First-principles data

crystal & symmetry & theory & remark & energy of formation [eV/atom] \\
\hline
Zr12AlIn5N6 & P-62m & SCAN+rVV10 & doubtful: it includes the strain energy of another functional's geometry & -1.30 \\